Computed values

PbGe3S4 (Cm) | PBEsol | ⟨d⟩ from the S site to its 6 NNs: 2.862 Å
Ca4CSI2 (C2/m) | PBE | ⟨d⟩ from the S site to its 6 NNs: 2.871 Å
AuSbS2 (C2/m) | PBE | ⟨d⟩ from the S site to its 6 NNs: 2.826 Å